Calculated properties

| formula | system | functional | remark | Bader charge of Rh (ground state) [e] | Bader charge of Rh (with the core hole, counting its charge) [e] |
|---|---|---|---|---|---|
| clean Rh(111) | surface Rh atom (bonded to 9 Rh, and to Cl of the adsorbate; level with the adsorbate-free surface's top heavy atom; one of 2 alike) beside reacted AlCl3 (split into AlCl2 (on Rh) and Cl (on Rh)), coverage 1.01 per nm² | r2SCAN on r2SCAN+rVV10 geometries | other products may be lower | 0.06 | -0.06 |